Q: What does r²SCAN give for Mn2BaO4 [P2_1/m]?
A: The bulk modulus is 98 GPa.

Task: estimate the r2SCAN+rVV10 result for o-silicon diphosphide [Pbam].
Answer: bulk modulus 26 GPa
When SiP2 (phase not stated) is measured, the bulk modulus is 128.4 GPa (298 K).

Task: estimate the r2SCAN+rVV10 result for tetragonal zircon bismuth orthovanadate [I4_1/amd].
Answer: bulk modulus 130 GPa
When BiVO4 (C2/c) is measured, the bulk modulus is 150 GPa.

Q: What does r2SCAN+rVV10 give for Cs3Te2S [P-62m]?
A: The bulk modulus is 14 GPa.

Q: What does r²SCAN give for GdO(NO3) [Aem2]?
A: The bulk modulus is 31 GPa.

Task: estimate the r2SCAN+rVV10 result for LuEr7Na24Br48 [P-1].
Answer: bulk modulus 22 GPa

Q: What does r²SCAN give for PdY [Pm-3m]?
A: The bulk modulus is 97 GPa.

Task: estimate the r²SCAN result for Y5AuSe4 [I4/m].
Answer: bulk modulus 75 GPa

Q: What does LDA give for AuCu3-type YIn3 [Pm-3m]?
A: The bulk modulus is 69 GPa.

Q: What does r²SCAN give for Bi25O38 [P1]?
A: The bulk modulus is 41 GPa.

Q: What does r²SCAN give for MoCoB [Pnma]?
A: The bulk modulus is 329 GPa.

Q: What does r2SCAN+rVV10 give for Tl2ZnSnS4 [I-42m]?
A: The bulk modulus is 36 GPa.

Q: What does r2SCAN+U+rVV10 give for Mn3Cs4Cl10 [I4/mmm]?
A: The bulk modulus is 30 GPa.

Task: estimate the PBEsol result for RuSc2Si2 [C2/m].
Answer: bulk modulus 131 GPa

Task: estimate the r²SCAN result for AlOs2Er2 [Immm].
Answer: bulk modulus 130 GPa

Q: What does r²SCAN give for Sm3ThN4 [Cmmm]?
A: The bulk modulus is 165 GPa.